Q: What does r²SCAN+D4 give for trigonal Hg2Mg2Se3Te (P3m1) (+1% (0001) biaxial strain)?
A: The elastic strain energy is 1.400 meV/atom and the mean in-plane stress (negative in compression) is 0.776 GPa.